crystal & symmetry & case & method & mean density of states in a window of roughly ±0.4 eV centred on E$_{F}$ [states/eV per atom] \\
\hline
Cu2 La1 Mg1 Si2 & C2/m, No. 12 & $\mathrm{Au_{Cu}}$, 1 in 8 & r²SCAN+SOC & 0.339 \\